Simulation summary

We ran one-shot HSE06 on r2SCAN+rVV10 orbitals and geometries on a freestanding (111)-oriented Hf0.5Zr0.5O2 thin film 5 cation layers thick, cut from the ferroelectric orthorhombic Pca2_1 phase (polar axis c, Hf and Zr in alternate planes, 1×2 cell, with 3 × (OH⁻ added on the positive face and H⁺ added on the negative face) per 91 Å² cell) (remark: not checked against measurements; includes the effect of the field from its faces' net charge) and found that its excess energy per surface area (mean of both faces, relative to the crystal and free H2O at 0 K) is 0.892 J/m², its energy relative to the bulk monoclinic (P21/c) phase and free H2O at 0 K is 318.8 meV per cation and its energy change from the bare film (per pair of charges put on the faces, taking up H2O, negative if favorable) is -1.524 eV. When an adsorbed Se adatom on a free-standing single puckered layer of GeSe is calculated with HSE06 (remark: one charge is never the lowest in HSE06 (negative U); such values missed their lab check), the transition level above valence band (0/-1) is 1.63 eV, the transition level below conduction band (0/-1) is 0.28 eV and the transition level relative to the vacuum level (0/-1) is -3.48 eV. When the reaction CH3N(CH2)CH2CH(CH3)O* → CH3CH(O)CH2N(CH2)CH2* + H* on Ni-terminated δ-Ni2Si(100) (axes b < a < c) is calculated with harmonic transition-state theory on rev-vdW-DF2 (remark: this method missed its lab check on barriers), the log10 of the forward rate constant in s⁻¹ (200 °C) is 7.0, the log10 of the forward rate constant in s⁻¹ (300 °C) is 8.0, the log10 of the forward rate constant in s⁻¹ (400 °C) is 8.8 and the log10 of the backward rate constant in s⁻¹ (300 °C, per site at unit coverages) is 8.1. We ran rev-vdW-DF2 on C adsorbed on Ru(10-10) (1.4 C atoms/nm², most stable site) and found that its largest displacement of a host atom is 0.11 Å and its strain energy of the host lattice is 0.20 eV. When the reaction CH2CHCHCCH2* → CH2CCHCCH2* + H* on Si-terminated PtSi(011) (axes b < a < c) is calculated with rev-vdW-DF2 (remark: this method missed its lab check), the activation barrier from the adsorbed reactant is 1.78 eV and the energy of the transition state relative to the gas-phase reactant is -1.13 eV. We ran r2SCAN+rVV10 on polar orthorhombic (Pca21) Hf0.5Zr0.5O2 with Ge on 6.25% of the cation sites ((001) film at -2% biaxial strain, one quasi-random Hf15Zr15Ge2O64 cell, uniform polarization reversal with the polar and spacer layers swapping roles) and found that its mean travel of the anions relative to the cations is 0.528 Å and its effective charge of an anion over its travel is -2.00 e. When a freestanding (001)-oriented monoclinic ZrO2 (P21/c) thin film with a thickness of 4 cation layers (with 2 × (O replaced by 2 F) on each face per 27 Å² cell) is calculated with r2SCAN+rVV10 (remark: not checked against measurements), the change from the bulk in the spacing between cation layers 1 and 2 (counted from the surface, mean of both faces) is -0.1 % and the change from the bulk in the spacing between cation layers 2 and 3 (counted from the surface, mean of both faces) is -1.5 %. When the reaction PH2* → PH* + H* (decomposition of an adsorbed fragment; the group's H moves to a surface Si atom that is two bonds from its site, and its P atom bonds to a surface Si atom that is two bonds from its site) at the two atoms of one dimer (Si-PH2 and Si-H) on otherwise clean Si(001)-2×1 under +3.0% in-plane strain (2.51 nm² cell) is calculated with HSE06-D3(BJ)//r2SCAN+rVV10 (remark: r2SCAN+rVV10 missed its lab check on barriers; a bare dimer is flat rather than buckled in some state; a spin crossing wasn't calculated; on this stretched face a flat dimer may be lower), the activation barrier (from the start of the path) is 0.94 eV and the overall barrier (largest rise from any state to a later one) is 1.02 eV. When the band of the Hf-O stretch of OH bonded to two Hf (mixed with the skeletal bend at Hf bonded to three Br and three O; one mode per cell) at the reacting site after the step O-H* + HfBr4 → O-HfBr3* + HBr on hydroxylated (-111) surface of monoclinic HfO2 with 2.3 terminal OH/nm² and 2.3 bridging OH/nm² (1.3 nm² cell) is calculated with PBEsol (remark: the product may have lower forms), the mean length of the stretching bonds is 2.141 Å. We ran ωB97M-V//r2SCAN+rVV10 on the reaction [C6H4N3]* + HfCp(NMe2)3 → NMe2* + [C6H4N3]Hf(C5H5)(NMe2)2 (HfCp(NMe2)3 = (cyclopentadienyl)tris(dimethylamido)hafnium) at a full inhibitor layer of benzotriazole (bound by benzotriazole + OH* → C6H4N3* + H2O; 2.1 per nm²) on amorphous SiO2 with 4.1×10¹⁴ OH/cm² (1.45 nm² cell) (remark: not checked against measurements; an unconfirmed saddle; one patch of a glass that a learned potential made; the slab has a lower form) and found that its transition-state energy (relative to the separated reactants) is -0.14 eV and its activation barrier (from the adsorbed state) is 0.99 eV. When interstitial copper in α-aluminum oxide (#167) (in its lowest form at each charge) is calculated with DD-r2SCAN (remark: not checked against measurements), the transition level above valence band (+3/+2) is 1.63 eV, the pressure coefficient of the transition level's height above the valence band (+3/+2) is -13 meV/GPa and the pressure coefficient of the transition level's depth below the conduction band (+3/+2) is 63 meV/GPa. We ran transition-state theory on optB88-vdW//r2SCAN+rVV10 on the reaction [C4H11N]* + MoO2Cl2 → [C4H11N]·MoO2Cl2 at a full inhibitor layer of butylamine (bound by BuNH2 → C4H11N*; 1.7 per nm²) on a-Si3N4 slab terminated by NH2 (4.3 nm⁻²) and NH (4.3 nm⁻²) (1.16 nm² cell, gas at 10 Pa) (remark: not checked against measurements; an unconfirmed saddle; its edge-sharing tetrahedra may be unusually reactive; one patch of a glass that a learned potential made; the slab has a lower form; with estimated vibrations) and found that its Arrhenius activation energy of the reaction from the adsorbed state (400 °C) is 0.76 eV, its log10 of the rate constant of the reaction from the adsorbed state in s⁻¹ (400 °C) is 7.5, its log10 of the reverse rate constant in s⁻¹ (400 °C) is 9.5 and its log10 of the reaction probability per collision (400 °C) is 0.0.